Simulation summary

r2SCAN ΔSCF on r2SCAN+rVV10 geometries predicts that a C atom (bonded to 3 H and C) of intact adsorbed BuPO3H2 on hydroxylated monoclinic HfO2 (-111) facet with 2.3 terminal OH and 2.3 μ-OH groups per nm² (coverage 0.76 per nm²) (remark: not checked against measurements; at best metastable, as a reacted form is lower) has a core-level C 1s binding-energy shift (relative to C bonded to 3 H and C in gaseous BuPO3H2) of -0.93 eV, an initial-state part of the C 1s shift (relative to C bonded to 3 H and C in gaseous BuPO3H2) of 0.15 eV and a final-state (screening) part of the C 1s shift (relative to C bonded to 3 H and C in gaseous BuPO3H2) of -1.08 eV.
RPBE ΔSCF on r2SCAN+rVV10 geometries predicts that a C atom (bonded to 3 H and N; one of 6 alike) of intact adsorbed HfCp(NMe2)3 on bare Mo(110) slab (coverage 0.89 per nm²) (remark: not checked against measurements) has a C 1s core-level shift relative to C bonded to 3 H and N in gas-phase HfCp(NMe2)3, with the work function of the adsorbate-free surface added of -0.49 eV.
PBEsol ΔSCF on r2SCAN geometries gives the carbon-carbon pair (C_O–C_O) in low quartz (SiO2) (charge 0, atom: C with 1 C at 1.39 Å and 2 Si at 1.86 to 1.89 Å, part of the defect) (remark: such values missed their lab check) a C 1s XPS chemical shift vs. C on the Si site (q = 0) of -7.51 eV.
PBEsol ΔSCF on r2SCAN+rVV10 geometries predicts that a C atom (in C3H8N; bonded to 3 H and C) of the adsorbed product of the step Hf(NEtMe)4 → Hf(NEtMe)3* + NEtMe* on bare Si(100), with buckled dimers (p(2×2)) (coverage 0.85 per nm²) (remark: not checked against measurements; the product may have lower forms) has a C 1s core-level shift (CLS) relative to the C atom with 3 H and one C as nearest neighbors in the free Hf(NEtMe)4 molecule of -0.30 eV.
RPBE ΔSCF on r2SCAN+rVV10 geometries gives a C atom (bonded to 3 H and C; one of 2 alike) of intact adsorbed 3-hexyne on pristine TiN(100) (coverage 0.86 per nm²) (remark: not checked against measurements; a bond of the surface opens; the hole is probably overscreened in this small cell) a core-level C 1s binding-energy shift (relative to C bonded to 3 H and C in gaseous hexyne, after adding the adsorbate-free surface's work function) of -2.25 eV.
RPBE ΔSCF on r2SCAN+rVV10 geometries predicts that a C atom (bonded to 2 H and C, and to Ir of the surface; one of 2 alike) of intact adsorbed C2H4 on bare Ir(111) slab (coverage 0.98 per nm²) (remark: not checked against measurements) has a C 1s binding energy shift with respect to C bound to 2 H and another C in gaseous C2H4 (adsorbate-free surface's work function added) of -2.40 eV.
r2SCAN ΔSCF on r2SCAN+rVV10 geometries gives a C atom (bonded to 2 H, C and Ru) of intact adsorbed RuCpEt(CO)2 on bare Ru(0001) slab (coverage 0.99 per nm²) (remark: not checked against measurements; at best metastable, as a reacted form is lower) a core-level C 1s binding-energy shift (relative to C bonded to 2 H, C and Ru in gaseous RuCpEt(CO)2, after adding the adsorbate-free surface's work function) of -0.94 eV, an initial-state part of the C 1s shift (relative to C bonded to 2 H, C and Ru in gaseous RuCpEt(CO)2, after adding the adsorbate-free surface's work function) of 1.19 eV and a final-state (screening) part of the C 1s shift (relative to C bonded to 2 H, C and Ru in gaseous RuCpEt(CO)2, after adding the adsorbate-free surface's work function) of -2.13 eV.
HSE06 ΔSCF on r2SCAN+rVV10 geometries gives a C atom (in C2H6In; bonded to 3 H and In; one of 2 alike) of reacted InMe3 (split into C2H6In (on Ge and O) and CH3 (on Si)) on Si0.5Ge0.5(100), with OH on each dimer's Si and H on its Ge, on alternate sides of the row (coverage 0.82 per nm²) (remark: not checked against measurements; one random arrangement of the alloy; other products may be lower) a C 1s XPS chemical shift vs. gas-phase In(CH3)3 (C bonded to 3 H and In) of -1.42 eV.